SrAl2O(BO3)2 [R-3c] / r2SCAN+rVV10 / E_form -3.09 eV atom⁻¹